Calculated properties

* NbO (Pm-3m), (001) in-plane biaxial strain of -2%: MACE-MPA-0 (machine-learned potential) (remark: without LO-TO splitting) highest phonon wavenumber at q = 0 (without LO–TO splitting) 503 cm-1